Formula, Symmetry, System, Method, Result, observed
AlBiO4, P3221, -, PBEsol, a-axis length 5.128 Å; c 12.11 Å; ρ_calc 5.415 g cm⁻³; average nearest-neighbour interatomic distance 1.808 Å; shortest interatomic distance involving Bi 1.997 Å, -
LiInO2, I41/amd, +3% biaxial strain in the (001) plane, WC, theoretical E_g^dir 2.393 eV, -
LiLaVAs2, Pmmm, spins ferromagnetic, LDA, density of states within about 0.4 eV of the Fermi energy 0.692 states/eV per atom; spin polarization near the Fermi level 16.21 %; largest local magnetic moment (spin contribution) 1.424 μB, -
hexagonal NiCrSb, P-62m, -, PET-OMat-S (machine-learned potential), formation energy 0.07 eV atom⁻¹, -
monoclinic NiIrPt2Si4, Pm, -, PBE, d_min(Ni–first shell) 2.371 Å; maximum first-shell bond length around nickel 2.910 Å, -
ZrSi2-type TiGe2, -, -, PET-OMat-S (machine-learned potential), formation energy -0.41 eV atom⁻¹, -
SnZrO3, P4mm, -, rVV10, theoretical band-gap energy 1.29 eV, -
triclinic CuAl, P-1, -1% strain applied along the [001] axis, PBE, theoretical band-gap energy 0.00 eV, "unstrained CuAl (C2/m): band gap 0 eV (metallic, no gap)"
triclinic ordered ZnSn0.25Ge0.25Si0.5N2, P1, -1% strain applied along the [100] axis, PBE, maximum first-shell bond length around tin 2.071 Å; average transverse strain 0.218 %, -
rhombohedral CdCaLi4Ge2, R-3m, -, PBE+rVV10L, volume per atom 17.8 Å³ per atom, -
MnFe2Pt4Ni5, Pmm2, +2% biaxial strain in the (100) plane, r2SCAN, magnetization M 1.30 μ_B/atom, -
monoclinic ordered Ta0.5Nb0.5Mo, P2/m, +3.6% strain applied along the [100] axis, PBEsol, volume per atom 16.5 Å³ per atom, -